Calculated properties

Calculations on Ba2ZrTiO6 [P4/mmm] ([001]–[110] shear strain: +1.5%) with MACE-MPA-0 (machine-learned potential) yield a strain energy per atom of 0.905 meV atom⁻¹ and a τ_shear of 1.363 GPa.
Calculations on Sn3Si7 [R3m] (ε_biax = +0.75% in the (0001) plane) with MACE-MPA-0 (machine-learned potential) yield a strain energy per atom of 1.179 meV atom⁻¹ and an average in-plane stress (tensile positive) of 1.010 GPa.
Calculations on LuGaO3 [P63/mmc] (-2.4% biaxial strain in the (11-20) plane) with PET-MAD-S 1.6 (machine-learned potential) yield a strain energy per atom of 11.97 meV atom⁻¹ and an average in-plane stress (tensile positive) of -6.660 GPa.
Calculations on Sn5Ge4Si [Cm] (uniaxial [010] strain of +1%) with PET-OMat-S (machine-learned potential) yield a strain energy per atom of 0.621 meV atom⁻¹ and a uniaxial stress (+ tensile, − compressive) of 0.683 GPa.
Calculations on Pd3IrPt2Ge3 [Pm] (ε_biax = -3% in the (010) plane) with DFT-PBEsol (remark: doubtful) yield a strain energy per atom of 17.28 meV atom⁻¹.
Calculations on Ga2AlInO6 [R3] (ε_biax = -3% in the (0001) plane) with PET-OMat-S (machine-learned potential) yield a strain energy per atom of 25.98 meV atom⁻¹ and an average in-plane stress (tensile positive) of -13.64 GPa.
With PET-MAD-S 1.6 (machine-learned potential), we obtain for MgCu2-type LuAl2 (ε_biax = +0.75% in the (001) plane) a strain energy per atom of 1.199 meV atom⁻¹ and an average in-plane stress (tensile positive) of 1.380 GPa.
Calculations on kesterite Cu2ZnSnS4 ([001]–[110] shear strain: +3%) with PET-MAD-S 1.6+D3(BJ) (machine-learned potential) yield a strain energy per atom of 2.137 meV atom⁻¹ and a τ_shear of 1.224 GPa.
With DFT-r2SCAN, we obtain for NiSc [Pm-3m] (ε_biax = -3% in the (001) plane) (remark: doubtful) a strain energy per atom of 19.16 meV atom⁻¹.
Calculations on PHF2 [P212121] (ε_biax = +1% in the (001) plane) with PET-MAD-S 1.6+D3(BJ) (machine-learned potential) yield a strain energy per atom of 0.194 meV atom⁻¹ and an average in-plane stress (tensile positive) of 0.229 GPa.
With GFN1-xTB (tight binding), we obtain for HfTi3N4 [R-3m] (uniaxial strain ∥ [0001]: +2%, transverse dimensions constant) a strain energy per atom of 4.344 meV atom⁻¹ and a uniaxial stress (+ tensile, − compressive) of 6.870 GPa.
With PET-OMat-S (machine-learned potential), we obtain for NaBiS2 [I41/amd] (+1% biaxial strain in the (001) plane) a strain energy per atom of 2.074 meV atom⁻¹ and an average in-plane stress (tensile positive) of 1.340 GPa.
Calculations on VN [P63/mmc] (+1% (0001) biaxial strain, out-of-plane dimension fixed) with PET-OMat-S (machine-learned potential) yield a strain energy per atom of 3.879 meV atom⁻¹ and an average in-plane stress (tensile positive) of 7.014 GPa.
With GFN1-xTB (tight binding), we obtain for Sn2GeSi4 [R3m] (ε_biax = +1% in the (0001) plane) a strain energy per atom of 1.866 meV atom⁻¹ and an average in-plane stress (tensile positive) of 1.188 GPa.
With PET-MAD-S 1.6 (machine-learned potential), we obtain for LiCrRu2 [Fm-3m] (-0.5% biaxial strain in the (001) plane) a strain energy per atom of 0.848 meV atom⁻¹ and an average in-plane stress (tensile positive) of -2.162 GPa.
With SevenNet-0 (machine-learned potential), we obtain for Ni2GeSi [P21/m] (ε_biax = +2% in the (001) plane) a strain energy per atom of 4.013 meV atom⁻¹ and an average in-plane stress (tensile positive) of 2.452 GPa.